DFT results

| Crystal | Space group | Case | Theory | Result |
|---|---|---|---|---|
| Ga1 Sb1 | F4̄3m | Ga recoil, 144-atom simulation box at 0 K, one trajectory at recoil energy 24.8 eV, 4 bonded Sb neighbours, knock-on along [-1 0.15 0.55] at 46° to the direction towards one of them, Sb atom 4.9 Å forward along the recoil axis and 1.2 Å off it | r2SCAN molecular dynamics | distance of the struck atom from its site (at 5.39 fs) 0.44 Å; distance of the struck atom from its site (at 8.16 fs) 0.67 Å; distance of the struck atom from its site (at 12.41 fs) 1.00 Å; distance of the struck atom from its site (at 18.32 fs) 1.45 Å; distance of the struck atom from its site (at 25.96 fs) 2.00 Å; distance of the struck atom from its site (at 38.46 fs) 2.88 Å |
| N2 O1 Si2 | - | N recoil, single 20.6 eV recoil event, 200-atom sinoite supercell with a > b > c at 0 K, struck atom 3-fold coordinated by Si, momentum along [-0.82 0.89 1], at 38° to the direction of a bonded atom, initial line of flight passing 1.0 Å from the O atom 2.5 Å ahead | r2SCAN molecular dynamics | distance of the struck atom from its site (at 2.67 fs) 0.44 Å; distance of the struck atom from its site (at 4.02 fs) 0.63 Å; distance of the struck atom from its site (at 5.46 fs) 0.81 Å; distance of the struck atom from its site (at 7.96 fs) 1.06 Å; distance of the struck atom from its site (at 11.8 fs) 1.41 Å; distance of the struck atom from its site (at 17.15 fs) 1.79 Å |
| Hf1 O2 | - | Hf recoil, monoclinic (baddeleyite), β = 99° with a < b < c, 7-coordinated by O, N = 192, T = 0 K, recoil direction d = [-1 0.71 -0.52], 22° from the direction to a bonded neighbour, 0.8 Å miss distance from the O atom 4.9 Å ahead, one trajectory, recoil energy 32.6 eV | r2SCAN molecular dynamics | distance of the struck atom from its site (at 8.68 fs) 0.51 Å; distance of the struck atom from its site (at 12.51 fs) 0.72 Å; distance of the struck atom from its site (at 18.47 fs) 1.01 Å; distance of the struck atom from its site (at 28.38 fs) 1.41 Å; distance of the struck atom from its site (at 41.76 fs) 1.84 Å; distance of the struck atom from its site (at 62.6 fs) 2.28 Å |
| MgO | Fm-3m | recoiling O atom, bonded to 6 Mg, 184-atom cell at 0 K, kicked about 3° off [211], 33° from pointing at a bonded neighbour, on a line that passes 1.1 Å from the Mg atom 1.8 Å ahead, one trajectory after a recoil of 42.8 eV | r2SCAN molecular dynamics | distance of the struck atom from its site (at 28.1 fs) 2.61 Å; distance of the struck atom from its site (at 41.12 fs) 2.68 Å; distance of the struck atom from its site (at 62.35 fs) 2.95 Å; distance of the struck atom from its site (at 93.64 fs) 2.71 Å; distance of the struck atom from its site (at 139.12 fs) 2.77 Å; distance of the struck atom from its site (at 209.64 fs) 3.19 Å |